First-principles data

crystal & case & theory & remark & Bader charge of the reacting Zr atom at the transition state [e] & Bader charge of the reacting O atom at the transition state [e] & Bader charge of the reacting Br atom at the transition state [e] & Bader charge of the reacting H atom at the transition state [e] \\
\hline
hydroxylated monoclinic ZrO2(-111), with 2.3 terminal OH, 2.3 bridging OH and 2.3 H2O per nm² & etch step HBr(g) → Br (on 1 Zr) + H (on 1 O) (HBr splitting its H-Br bond, starting over Zr and O), 1.33 nm² cell & r²SCAN+rVV10 & charges from the smooth valence density & 2.66 & -1.35 & -0.15 & 0.17 \\